{"formula": "Ca2Cu3Zn(10-10) surface", "sg": "#194", "case": "film 13.8 angstroms in thickness", "xc": "r2SCAN+rVV10", "workfunction [eV]": 2.64}
{"formula": "Sc6IrCo5(010) surface", "sg": "#65", "case": "film 19.7 angstroms in thickness", "xc": "DFT-HSE06", "computed band-gap energy [eV]": 0.00}